Calculated properties

C18H9BBrF2N3 (P-1)
functional: r2SCAN+rVV10
field gradient Vzz (B): -0.35 ×10²¹ V/m²
field gradient's asymmetry (B): 0.30
quadrupole coupling size (B): 0.341 MHz
highest NQR line (B): 0.173 MHz
field gradient Vzz (Br): 73.6 ×10²¹ V/m²
field gradient's asymmetry (Br): 0.08